Computed values

Zr3Si3N8 in Pm, No. 6 by DFT-PBEsol → average distance from the Zr site to its 4 nearest neighbors 2.027 Å